Crystal	Symmetry	Functional	Hole conductivity effective mass (directional harmonic mean) [m_e]
tungsten molybdenum sulfide WMoS4	R3m	DFT (LDA)	0.637